amorphous SiO2 with 4.1 OH per nm², N atom (in C5H9N2, which has no bond to the surface; bonded to 3 C; one of 2 alike) of reacted 1,3-dimethylimidazol-2-ylidene (turned into C5H9N2 (with H from the slab, with no bond to the surface)), coverage 0.69 per nm² by r²SCAN ΔSCF on r²SCAN+rVV10 geometries (remark: its lab check passed, but had no case like this; one small patch, and a learned potential made the glass; the surface is metastable, as it has a lower form; other products may be lower) -> N 1s core-level binding energy (CLBE, from the surface's pre-adsorption vacuum level, aligned to one measured peak) 407.67 eV